Calculated properties

| compound | symmetry | system | theory | theoretical band gap [eV] |
|---|---|---|---|---|
| Ga2InNSb2 | P3m1 | - | DFT-PBEsol | 0.00 |
| tetragonal potassium metaniobate | - | biaxially strained by -1.6% in the (001) plane | GW (G₀W₀@LDA) | 3.19 |